{"formula": "hafnium indium carbide Hf2In2C", "sg": "R-3m, no. 166", "xc": "r2SCAN+SOC", "volume [Å³ per atom]": 19.4}
{"formula": "zirconium titanium vanadium sulfide ZrTiVS6", "sg": "Cm, no. 8", "xc": "rVV10", "volume [Å³ per atom]": 20.2}
{"formula": "Hf1 N2 Si1 Ti4", "sg": "P-6m2, no. 187", "xc": "GGA-PBEsol", "volume [Å³ per atom]": 13.2}
{"formula": "In3Al2P5", "sg": "R3m", "xc": "PET-OMat-S (machine-learned potential)", "volume [Å³ per atom]": 24.1}